crystal  space group  theory  result
Mn6PAs3  Cmc21  PBE  net spin moment 1.43 μB per atom
ZrPtAs₂Cl₂  No. 10  MACE-MPA-0 (machine-learned potential)  cell volume per atom 23.1 Å³ per atom